DFT results

At the HSE06-D3(BJ)//r2SCAN+rVV10 level, phenol adsorbed on methylated amorphous SiO2 (a model of SiOCH), with 2.8 Si-CH3 and 1.4 OH per nm² (1.45 nm² cell) (remark: not checked against measurements; one patch of a glass that a learned potential made; the slab may have a lower form) shows a molecular adsorption energy, E(surface + molecule) − E(surface) − E(molecule) of -0.93 eV. According to rev-vdW-DF2//r2SCAN+rVV10, MoO2Cl2 adsorbed on a full inhibitor layer of hexafluoroacetylacetone (enol) (bound by Hhfac → C5HO2F6* + ½ H2; 2.8 per nm²) on clean TiN(100) surface (1.78 nm² cell) (remark: not checked against measurements; its electronic state is in doubt) has a molecular adsorption energy, E(surface + molecule) − E(surface) − E(molecule) of -0.28 eV. At the r2SCAN+rVV10 level, HfI4 adsorbed on a full inhibitor layer of butanethiol (bound by BuSH → C4H9S* + ½ H2; 6.1 per nm²), less one molecule per cell, on clean Cu(111) surface (1.48 nm² cell) (remark: not checked against measurements) shows a molecular adsorption energy, E(surface + molecule) − E(surface) − E(molecule) of -0.66 eV. According to rev-vdW-DF2//r2SCAN+rVV10, (cyclopentadienyl)tris(dimethylamido)hafnium adsorbed on a full inhibitor layer of butylphosphonic acid (bound by BuPO3H2 → PC4H10O3* + ½ H2; 5.4 per nm²), less one molecule per cell, on bare W(110) (1.48 nm² cell) (remark: not checked against measurements; the reference layer relaxed to a lower form) has a molecular adsorption energy, E(surface + molecule) − E(surface) − E(molecule) of -0.50 eV. According to optB88-vdW//r2SCAN+rVV10, HfI4 adsorbed on amorphous HfO₂ film surface with an areal OH density of 6.7/nm² (1.19 nm² cell) (remark: not checked against measurements; one patch of a glass that a learned potential made) has a molecular adsorption energy, E(surface + molecule) − E(surface) − E(molecule) of -2.66 eV. According to HSE06-D3(BJ)//r2SCAN+rVV10, MoO2Cl2 adsorbed on a full inhibitor layer of chlorotrimethylsilane (bound by SiMe3Cl + H* → SiC3H9* + HCl; 2.7 per nm²) on amorphous Al₂O₃ film surface with an areal OH density of 7.2/nm² (1.11 nm² cell) (remark: not checked against measurements; one patch of a glass that a learned potential made; the slab has a lower form) has a molecular adsorption energy, E(surface + molecule) − E(surface) − E(molecule) of -0.73 eV. At the rev-vdW-DF2//r2SCAN+rVV10 level, RuO4 adsorbed on a full inhibitor layer of trichloro(propyl)silane (bound by Si(nPr)Cl3 + H* → SiC3H7Cl2* + HCl; 2.6 per nm²) on amorphous Si₃N₄ with surface densities of 4.3 NH₂ and 4.3 NH per nm² (1.16 nm² cell) (remark: not checked against measurements; one patch of a glass that a learned potential made; the slab has a lower form) shows a molecular adsorption energy, E(surface + molecule) − E(surface) − E(molecule) of -0.36 eV. According to r2SCAN+rVV10, HfCl4 adsorbed on a full inhibitor layer of butanal (bound by butanal → C4H7O* + ½ H2; 3.8 per nm²), less one molecule per cell, on bare Ru(0001) (1.57 nm² cell) (remark: not checked against measurements; the inhibitors move aside, over an unknown barrier) has a molecular adsorption energy, E(surface + molecule) − E(surface) − E(molecule) of -2.58 eV.